Computed values

amorphous InGaZnO4 quenched at 3 K/ps, O atom (bonded to 2 Ga and 1 Zn; 3.41 Å from the defect) at an O vacancy holding one H (charge +1; as H on metal; the missing O was bonded to 2 In, 1 Ga and 1 Zn; nearest metals In at 2.1 Å, Zn at 2.2 Å, Ga at 2.2 Å, In at 2.8 Å and Ga at 3.3 Å) by HSE06 on r2SCAN geometries (remark: such values missed their lab check; a learned potential made the glass; includes a lasting rearrangement of the glass) => quadrupole coupling C_Q of ¹⁷O -5.25 MHz
amorphous Ga2O3, O atom (bonded to 3 Ga at 1.81 to 2.02 Å), undefected host, quenched structure no. 1 by LAK on r2SCAN geometries (remark: such values missed their lab check; a learned potential made the glass) => quadrupole coupling C_Q of ¹⁷O 4.97 MHz
amorphous gallium zinc oxide with an atomic Ga:Zn ratio of 1:2, O atom (bonded to 2 Ga and 1 Zn at 1.80 to 2.30 Å), undefected host, quenched structure no. 1 by DFT-r2SCAN (remark: such values missed their lab check; a learned potential made the glass) => quadrupole coupling C_Q of ¹⁷O -4.53 MHz, field-gradient asymmetry η 0.86
amorphous indium gallium zinc oxide with an atomic ratio of In:Ga:Zn = 3:1:2, O atom (bonded to 1 In, 1 Ga and 1 Zn at 1.83 to 2.12 Å), undefected host, quenched structure no. 4 by LAK on r2SCAN geometries (remark: such values missed their lab check; a learned potential made the glass) => quadrupole coupling C_Q of ¹⁷O 4.46 MHz
amorphous gallium zinc oxide with an atomic Ga:Zn ratio of 1:1, O atom (of a hydroxyl; neighbours Ga at 1.93 Å (which has 5 O), Zn at 2.05 Å (5 O); H at 0.988 Å; 0.99 Å from the defect) at interstitial H (charge -1; as a hydroxyl; nearest metals Ga at 2.4 Å, Ga at 2.5 Å, Zn at 2.5 Å, Ga at 2.7 Å and Ga at 2.9 Å) by HSE06 on r2SCAN geometries (remark: such values missed their lab check; a learned potential made the glass; metals trap two of the electrons, and in HSE06 such forms are almost never as stable as charge +1; includes a lasting rearrangement of the glass) => quadrupole coupling C_Q of ¹⁷O -4.96 MHz, field-gradient asymmetry η 0.42
amorphous indium gallium oxide with an atomic In:Ga ratio of 2:1, O atom (bonded to 2 In and 1 Ga; 3.16 Å from the defect) at an O vacancy holding one H (charge +1; as H on metal; the missing O was bonded to 1 In and 2 Ga; nearest metals Ga at 2.1 Å, Ga at 2.5 Å, In at 3.1 Å, Ga at 3.2 Å and Ga at 3.6 Å) by HSE06 on r2SCAN geometries (remark: such values missed their lab check; a learned potential made the glass) => quadrupole coupling C_Q of ¹⁷O 5.07 MHz
amorphous indium gallium zinc oxide with an atomic ratio of In:Ga:Zn = 1:3:2, O atom (bonded to 1 In, 1 Ga and 1 Zn; 3.07 Å from the defect) at an O vacancy holding one H (charge +1; as H on metal; the missing O was bonded to 1 In, 1 Ga and 1 Zn; nearest metals Zn at 1.7 Å, Ga at 2.0 Å, In at 2.6 Å, Ga at 3.1 Å and Ga at 3.2 Å) by HSE06 on r2SCAN geometries (remark: such values missed their lab check; a learned potential made the glass) => quadrupole coupling C_Q of ¹⁷O 5.31 MHz
amorphous indium gallium zinc oxide with an atomic ratio of In:Ga:Zn = 5:1:3, O atom (bonded to 3 In; 2.92 Å from the defect) at interstitial H (charge -1; as H on metal; nearest metals In at 1.8 Å, In at 2.3 Å, In at 2.4 Å, Zn at 2.7 Å and In at 3.4 Å) by HSE06 on r2SCAN geometries (remark: such values missed their lab check; a learned potential made the glass; usually not the lowest form at this charge; includes a lasting rearrangement of the glass) => quadrupole coupling C_Q of ¹⁷O 5.39 MHz